DFT results

optB86b-vdW run on trigonal Mg2Nb2CSe2Cl2 (space group #164) finished: volumetric mass density = 4.83 g/cm³, E_hull (compound itself excluded from the hull) = 99 meV atom⁻¹, density of states at the Fermi energy = 0.13 per eV per atom
DFT-PBEsol run on orthorhombic Ti2RuAl (space group #51) finished: volumetric mass density = 6.27 g/cm³, E_hull (compound itself excluded from the hull) = 75 meV atom⁻¹, density of states at the Fermi energy = 0.79 per eV per atom
DFT-HSE06 run on Sr7ZnMn16F48 (space group P31m) finished: volumetric mass density = 3.67 g/cm³, E_hull (compound itself excluded from the hull) = 46 meV atom⁻¹
optB86b-vdW run on KSrI2F (space group P4/nmm) finished: volumetric mass density = 4.18 g/cm³
r2SCAN+rVV10 run on CaLaAsTe (space group P42/mmc) finished: volumetric mass density = 5.17 g/cm³, E_hull (compound itself excluded from the hull) = 44 meV atom⁻¹, cohesion energy = 4.84 eV per atom
r2SCAN+rVV10 run on Al3C (space group R-3m) finished: volumetric mass density = 2.90 g/cm³, E_hull (compound itself excluded from the hull) = 116 meV atom⁻¹, cohesion energy = 4.75 eV per atom, density of states at the Fermi energy = 0.25 per eV per atom
DFT-r2SCAN run on triclinic MgMnO4 (space group #2) finished: volumetric mass density = 3.35 g/cm³, E_hull (compound itself excluded from the hull) = 163 meV atom⁻¹, cohesion energy = 4.61 eV per atom
DFT-r2SCAN run on hexagonal ThAl3 (space group #194) finished: volumetric mass density = 6.12 g/cm³, E_hull (compound itself excluded from the hull) = -36 meV atom⁻¹, cohesion energy = 4.61 eV per atom, density of states at the Fermi energy = 0.55 per eV per atom [experiment: density = 6.14 g/cm³ (hexagonal, powder, experimental density; X-ray density is identical)]
DFT-r2SCAN run on hexagonal ErHfN2 (space group #194) finished: volumetric mass density = 12.30 g/cm³, E_hull (compound itself excluded from the hull) = 95 meV atom⁻¹, density of states at the Fermi energy = 0.35 per eV per atom
r2SCAN+rVV10 run on In2Te (space group P-3m1) finished: volumetric mass density = 6.56 g/cm³, E_hull (compound itself excluded from the hull) = 24 meV atom⁻¹, cohesion energy = 2.87 eV per atom, density of states at the Fermi energy = 0.32 per eV per atom [experiment: In2Te (phase not stated): density = 6.47 g/cm³]
r2SCAN+rVV10 run on TiNb4Se8 (space group P63/mmc) finished: volumetric mass density = 6.53 g/cm³, E_hull (compound itself excluded from the hull) = -19 meV atom⁻¹, cohesion energy = 5.28 eV per atom, density of states at the Fermi energy = 0.29 per eV per atom
r2SCAN+rVV10 run on InAsSe3 (space group P21/m) finished: volumetric mass density = 5.77 g/cm³, E_hull (compound itself excluded from the hull) = 0 meV atom⁻¹, cohesion energy = 3.17 eV per atom